the gas-phase dissociative ionization e⁻ + NiH(acac) → NiH + acac⁺ (rearranged) + 2 e⁻, acac: acetylacetonato | r²SCAN-D4//ωB97X-D3(BJ) (remark: not checked against measurements) | thermodynamic energy threshold E_thr at 0 K 12.27 eV
gas-phase dissociative electron attachment e⁻ + RuCp(allyl) → RuCp⁻ + allyl | r²SCAN-D4//ωB97X-D3(BJ) (remark: not checked against measurements; a ground state's spin is unsure) | thermodynamic energy threshold E_thr at 0 K 3.16 eV
gas-phase dissociative electron attachment e⁻ + TiF(NMe2) → Ti(NMe2)⁻ + F | CCSD(T)//ωB97X-D3(BJ) (remark: not checked against measurements) | thermodynamic energy threshold E_thr at 0 K 5.81 eV
gas-phase reaction e + CFBr₂ → CFBr + Br⁺ + 2e | B2GP-PLYP-D3(BJ)//ωB97X-D3(BJ) (remark: not checked against measurements) | thermodynamic energy threshold E_thr at 0 K 13.64 eV
gas-phase dissociative ionization e⁻ + Nb(NEt2) → Nb⁺ + NEt2 + 2 e⁻ | CCSD(T)//ωB97X-D3(BJ) (remark: not checked against measurements; an atom's spin-orbit lowering may be too small) | thermodynamic energy threshold E_thr at 0 K 10.31 eV
the gas-phase dissociative ionization e⁻ + Si(vinyl) → Si⁺ + C2H3 + 2 e⁻ | CCSD(T)//ωB97X-D3(BJ) (remark: not checked against measurements) | thermodynamic energy threshold E_thr at 0 K 11.52 eV
SiN⁻ formation by electron attachment to gas-phase HNSi with loss of a neutral hydrogen atom, parent molecule: iminosilylene | PBE0-D3(BJ)//ωB97X-D3(BJ) (remark: not checked against measurements) | thermodynamic energy threshold E_thr at 0 K 2.56 eV
gas-phase dissociative electron attachment e⁻ + ReO2(NMe2) → ReO2 + NMe2⁻ | r²SCAN-D4//ωB97X-D3(BJ) (remark: not checked against measurements) | thermodynamic energy threshold E_thr at 0 K 3.94 eV
gas-phase dissociative ionization e⁻ + NHMe → CH2=NH + H⁺ + 2 e⁻, parent molecule: methylaminyl radical | r²SCAN-D4//ωB97X-D3(BJ) (remark: not checked against measurements) | thermodynamic energy threshold E_thr at 0 K 15.14 eV
reaction SiH₂(CO)(g) + e⁻ → SiH₂⁺(g) + CO(g) + 2e⁻ | r²SCAN-D4//ωB97X-D3(BJ) (remark: not checked against measurements) | thermodynamic energy threshold E_thr at 0 K 10.38 eV
the gas-phase dissociative ionization e⁻ + SeOF3 → SeOF2⁺ + F + 2 e⁻ | B2GP-PLYP-D3(BJ)//ωB97X-D3(BJ) (remark: not checked against measurements) | thermodynamic energy threshold E_thr at 0 K 12.71 eV
the gas-phase dissociative electron attachment e⁻ + IrOCl2 → IrOCl + Cl⁻ | ωB97M-V//ωB97X-D3(BJ) (remark: not checked against measurements) | thermodynamic energy threshold E_thr at 0 K -0.61 eV
the gas-phase dissociative electron attachment e⁻ + HfCl3(StBu) → HfCl2(StBu) + Cl⁻ | ωB97M-V//ωB97X-D3(BJ) (remark: not checked against measurements) | thermodynamic energy threshold E_thr at 0 K 1.73 eV
gas-phase ion-pair formation e⁻ + InMe2(OSiMe3) → InMe(OSiMe3)⁺ + CH3⁻ + e⁻ | PBE0-D3(BJ)//ωB97X-D3(BJ) (remark: not checked against measurements) | thermodynamic energy threshold E_thr at 0 K 9.00 eV
gas-phase dissociative electron attachment e⁻ + GaMe2(NEt2) → GaMe(NEt2) + CH3⁻ | PBE0-D3(BJ)//ωB97X-D3(BJ) (remark: not checked against measurements) | thermodynamic energy threshold E_thr at 0 K 3.25 eV
dissociative electron ionisation of an isolated SiOClBr molecule into SiClBr⁺, atomic oxygen and 2 outgoing electrons | B2GP-PLYP-D3(BJ)//ωB97X-D3(BJ) (remark: not checked against measurements) | thermodynamic energy threshold E_thr at 0 K 14.78 eV
dissociative electron attachment to gas-phase BFI yielding F⁻ and BI | B2GP-PLYP-D3(BJ)//ωB97X-D3(BJ) (remark: not checked against measurements) | thermodynamic energy threshold E_thr at 0 K 2.38 eV
gas-phase reaction e + Si₂Cl₆ → Si(SiCl₃)Cl₂ + Cl⁺ + 2e | CCSD(T)//ωB97X-D3(BJ) (remark: not checked against measurements) | thermodynamic energy threshold E_thr at 0 K 17.51 eV
the gas-phase dissociative ionization e⁻ + ZnBr2 → ZnBr + Br⁺ + 2 e⁻ | r²SCAN-D4//ωB97X-D3(BJ) (remark: not checked against measurements) | thermodynamic energy threshold E_thr at 0 K 15.64 eV
dissociative electron attachment to gas-phase HOCH₂CH₂OH yielding H⁻ and HOCH₂CH₂O, parent molecule: ethylene glycol | ωB97M-V//ωB97X-D3(BJ) (remark: not checked against measurements) | thermodynamic energy threshold E_thr at 0 K 3.62 eV
gas-phase dissociative ionization e⁻ + B(CH2Ph)Cl2 → BCl2 + CH2Ph⁺ + 2 e⁻ | B2GP-PLYP-D3(BJ)//ωB97X-D3(BJ) (remark: not checked against measurements) | thermodynamic energy threshold E_thr at 0 K 11.05 eV
gas-phase dissociative ionization e⁻ + CF2CFCF2 → CF2=C=CF2⁺ + F + 2 e⁻, parent molecule: pentafluoroallyl radical | B2GP-PLYP-D3(BJ)//ωB97X-D3(BJ) (remark: not checked against measurements) | thermodynamic energy threshold E_thr at 0 K 12.66 eV
the gas-phase ion-pair formation e⁻ + FeBr(CO) → FeBr⁻ + CO⁺ + e⁻ | CCSD(T)//ωB97X-D3(BJ) (remark: not checked against measurements) | thermodynamic energy threshold E_thr at 0 K 13.91 eV
gas-phase dissociative electron attachment e⁻ + GeMe3(NSi2H6) → GeMe3⁻ + NSi2H6 | PBE0-D3(BJ)//ωB97X-D3(BJ) (remark: not checked against measurements) | thermodynamic energy threshold E_thr at 0 K 2.95 eV